Calculated properties

At the a fit to the RPA's screening (on r2SCAN's bands) level, AsSe2 (C2) shows a range-separation parameter μ of 1.19 Å⁻¹.
At the the study of adsorption in HSE06 (starting from r2SCAN's structures) level, the (110) surface plane of B3 MgTe shows an energy of oxygen adsorption with the Heyd–Scuseria–Ernzerhof (HSE06) functional of 1.09 eV, an energy of sulfur adsorption with the Heyd–Scuseria–Ernzerhof (HSE06) functional of 0.38 eV and a HSE06 adsorption energy of O relative to that of S of 0.71 eV.
At the r2SCAN level, Fe17Ni12 (I-43m) shows a density of 8.24 g/cm3, an energy relative to competing phases of 78 meV atom⁻¹, a cohesion energy of 4.66 eV per atom and a density of states at the Fermi level of 0.73 per eV per atom.
At the derived from a search for surface states (r2SCAN) level, ordered GaAs0.25P0.75 (P-43m) shows a bulk bandgap retention at the surface with a semilocal functional of 79 %.
At the r2SCAN+rVV10 level, In2Se5 (C2) shows a net magnetization of 0.00 μ_B/atom.
According to r2SCAN, the (130) surface plane of CaPdIn2 (Cmcm) has a surface energy γ of 0.82 J/m².
At the r2SCAN level, Mn6AlGe (C2/m) shows a volume per atom of 14.1 A^3/atom.
At the r2SCAN level, Ba4PdO6 (R-3c) shows a K_0 of 84 GPa.
According to HSE06, Sr2GaSnN (P21/m) has a calculated band gap of 0.12 eV.
According to r2SCAN, Sc3MgCd4 (Im-3m) has a γ (most stable face and termination) of 0.95 J/m².
According to r2SCAN+rVV10, defect chalcopyrite CdAl2Te4 has a net magnetization of 0.00 μ_B/atom.
According to r2SCAN, CoPdSi (Pnma) has a density of 8.65 g/cm3, an energy relative to competing phases of 56 meV atom⁻¹, a cohesion energy of 4.94 eV per atom and a density of states at the Fermi level of 0.40 per eV per atom.
According to LDA against the same structure relaxed again, Heusler CuAuZn2 (Fm-3m) (compare: structure) has a LDA energy relative to the lower-energy structure reported for its trial of 22 meV atom⁻¹.
According to r2SCAN, the (0001) surface plane of MgPtO3 (R-3) has an ionization potential (semilocal DFT) of 6.15 eV and a semi-local DFT electron affinity (EA) of 3.64 eV.
At the DD-r2SCANH with spin-orbit coupling level, BaSr2(PO4)2 (R-3m) shows an excess of the smallest direct bandgap over the fundamental bandgap at the DD-r2SCANH level of 0.15 eV.
At the r2SCAN level, the (011) surface plane of Sc7Ni2Te2 (Imm2) shows a surface energy γ of 0.84 J/m².
According to r2SCAN+rVV10, against HSE06's band edges, P on S's site in realgar (As4S4) (P21/c) has an ionization energy of the deepest defect level, measured from the nearer band edge of 0.80 eV, a donor CTL below the CB minimum of 1.70 eV and an acceptor transition level of the dopant relative to the valence-band maximum of 0.80 eV.
According to r2SCAN, the (251) surface plane of Nb4V2Si5 (Ibam) has a surface energy γ of 2.38 J/m².
At the r2SCAN with spin-orbit coupling, by independent particles and with the shift to HSE06's gap, at long wavelengths level, BiVO4 (Pbcn) (gap: HSE06, wavelength: 589, thickness: 500) shows an index of refraction n(λ → ∞) at the independent-particle level with spin-orbit effects of 2.40 and a Δn(ω→0) (IPA+SOC) of 0.055.
At the r2SCAN level, the (112) surface plane of La2ZnSnBi3 (P-4m2) shows a r2SCAN molecular adsorption energy of NH3 of -1.04 eV.
According to r2SCAN, AcSn5 (Immm) has a calculated band gap of 0.00 eV.
At the r2SCAN level, Ca3Al2Ge2 (Immm) shows a K_0 of 51 GPa.
At the r2SCAN level, Hf2TiN (Immm) shows an elongation of the Wulff polyhedron of 1.03, a Wulff shape flatness of 1.06, a percentage area of the main crystallographic form in the equilibrium habit of 48 %, a weighted surface energy of the Wulff shape of 2.09 J/m², a ΔE_f (5 nm particle) of -0.742 eV per atom and a degree of sphericity of the equilibrium crystal habit of 0.90.
At the r2SCAN+rVV10 level, the (110) surface plane of Zr2Se (Pnnm) shows a surface energy γ of 1.62 J/m².